First-principles data

Calculations on a Ga vacancy near the interface of amorphous SiO2 on amorphous InGaZnO4 (2.6 angstroms inside the InGaZnO4 (amorphous) from interface 1) with DFT-HSE06 (remark: one site in one model; a metastable level; the defect moves or rebonds away from this site; includes a wider rearrangement of the stack; this method missed its lab check) yield a (+2/+1) charge transition level above the a-InGaZnO4 VBM of 1.18 eV.